GaN(10-10), with one NH2 on each top Ga and one H on each top N, band of the N-H stretch of hydrogen-bonded NH2 bonded to Ga (one mode per cell) at the reacting site after the step N-H* + SiMe3(NMe2) → N-SiMe3* + HNMe2, 1.0 nm² cell by r2SCAN+rVV10 (remark: the product may have lower forms; rough for a hydrogen-bonded group) → anharmonic wavenumber (Morse estimate) 3218 cm-1
α-cristobalite SiO2(101) with 4.9 single silanols per nm², band of the O-H stretch of weakly hydrogen-bonded OH bonded to Hf and Si (one mode per cell) at the reacting site after the step O-HfCl3* + MeOH → O-HfCl2(OMe)* + HCl (earlier: HfCl4 binds at O-H and loses Cl as HCl), 1.6 nm² cell by r2SCAN+rVV10 (remark: such values missed their lab check in r2SCAN+rVV10; the product may have lower forms; rough for a hydrogen-bonded group) → anharmonic wavenumber (Morse estimate) 3442 cm-1
Ge(100)-(2×1), with one OH and one H on each dimer, and every OH on the same side of the row, band of the O-H stretch of weakly hydrogen-bonded OH bonded to Ge (one mode per cell) at the reacting site after the step O-H* + HfCl4 → O-HfCl3* + HCl, 1.3 nm² cell by r2SCAN+rVV10 (remark: the product may have lower forms; rough for a hydrogen-bonded group) → anharmonic wavenumber (Morse estimate) 3510 cm-1
OH-functionalized Si(111) surface with one group bonded to each top-layer Si, band of the O-H stretch of weakly hydrogen-bonded OH bonded to Si (one mode per cell) at the reacting site after the step O-H* + MoO2Cl2 → O-MoO2Cl* + HCl, slab model with a cell area of 1.2 nm² by r2SCAN+rVV10 (remark: an idealized termination; the product may have lower forms; rough for a hydrogen-bonded group) → anharmonic wavenumber (Morse estimate) 3549 cm-1
β-Si3N4(0001) with surface densities of 6.0 nm⁻² for NH2 and 6.0 nm⁻² for NH, band of the antisymmetric N-H stretch of weakly hydrogen-bonded NH2 bonded to Hf and Si (the higher in wavenumber of 2 such; one mode per cell) at the reacting site after the step N-H* + N-Hf(NH2)3* → (N)2Hf(NH2)2* + NH3 (earlier: HfCl4 binds at N-H and loses Cl as HCl, then NH3 replaces the grafted group's Cl with NH2, releasing HCl (three times)), slab model with a cell area of 1.5 nm² by r2SCAN+rVV10 (remark: such values missed their lab check in r2SCAN+rVV10; the product may have lower forms; rough for a hydrogen-bonded group) → anharmonic wavenumber (Morse estimate) 3396 cm-1